Simulation summary

r²SCAN+rVV10 predicts that C2CaLi2O6 (R-3, rhombohedral) has an in-plane (ab) hole effective mass of 3.2 m_e and an effective mass of holes in the c direction of 8.7 m_e. r²SCAN+rVV10 predicts that Ag3Cs3Sb2 (R-3m, rhombohedral) has an in-plane (ab) hole effective mass of 0.95 m_e and an effective mass of holes in the c direction of 0.80 m_e. r2SCAN predicts that AgF8GaHg2 (C2/m, monoclinic) has an a-axis hole mass mh,a of 1.4 m_e, an out-of-plane hole effective mass (⊥ ab) of 11 m_e and a hole effective mass along b of 43 m_e. r²SCAN+rVV10 predicts that C12H14O6 (C2221) has an a-axis hole mass mh,a of 3.8 m_e and a hole effective mass along b of 48 m_e. r²SCAN+rVV10 gives Ba5Ga4Se10 (Fmm2, orthorhombic) an effective mass of holes in the c direction of 1.2 m_e, a hole effective mass along b of 1.5 m_e and an a-axis hole mass mh,a of 21 m_e. r2SCAN predicts that Ag2F5Sc (Pnma, orthorhombic) has a hole effective mass along b of 3.4 m_e and an a-axis hole mass mh,a of 31 m_e. r²SCAN+U predicts that BiMn2O5 (Pbam) has a hole effective mass along b of 1.3 m_e and an effective mass of holes in the c direction of 7.2 m_e. r2SCAN predicts that BK3O13Sb4 (P-1, triclinic) has an effective mass of holes at an angle of 6° to [110] of 4.1 m_e and an effective mass of holes at an angle of 5° to [1−10] of 18 m_e. r²SCAN+U predicts that BiMnO5P (P-1, triclinic) has an a-axis hole mass mh,a of 5.6 m_e. r2SCAN gives ordered Ge0.5Si0.5 (P2_1, monoclinic) a hole effective mass along [10−1] of 0.23 m_e, a hole effective mass along b of 0.28 m_e and a hole effective mass along [101] of 0.35 m_e. r²SCAN+rVV10 predicts that ScSe4Tl (P4/nbm, tetragonal) has an in-plane (ab) hole effective mass of 0.28 m_e. r²SCAN+rVV10 gives CdCl2IIn (P2_1/m, monoclinic) a hole effective mass mh* at 15° from the (001) normal of 0.95 m_e, a hole effective mass along b of 1.1 m_e and a hole effective mass mh* at 15° from [100] of 2.9 m_e.